antipolar o-ZrO2 (010) film (Pbca, freestanding, 6 cation layers thick), indices in the a, b, c = 10.1, 5.3, 5.1 Å setting, adsorbate-free | r2SCAN on r2SCAN+rVV10 geometries (remark: not checked against measurements) | specific surface energy (mean of both faces) 1.72 J/m^2 | total energy relative to the bulk m-phase (P21/c) 497.8 meV per cation | total energy of the corresponding bulk phase relative to the bulk m-phase (P21/c) 39.8 meV per cation | size of the vacuum-level shift from one face to the other 0.00 eV
vacuum-separated Hf0.5Zr0.5O2 (010) slab containing 5 cation layers and constructed from the monoclinic structure (space group P21/c), interleaved Hf and Zr atomic planes, adsorbate-free | r2SCAN+rVV10 (remark: not checked against measurements; it may have no barrier to the lower form; only metastable) | specific surface energy (mean of both faces) 2.05 J/m^2 | total energy relative to the bulk m-phase (P21/c) 680.4 meV per cation | E − E_min (E_min: lowest energy found for this film) 120 meV per cation | size of the vacuum-level shift from one face to the other 0.18 eV
vacuum-separated HfO2 (010) slab containing 6 cation layers and constructed from the monoclinic structure (space group P21/c), 1×2 lateral cell, bare surfaces | r2SCAN+rVV10 (remark: not checked against measurements) | specific surface energy (mean of both faces) 1.80 J/m^2 | total energy relative to the bulk m-phase (P21/c) 492.2 meV per cation | size of the vacuum-level shift from one face to the other 0.00 eV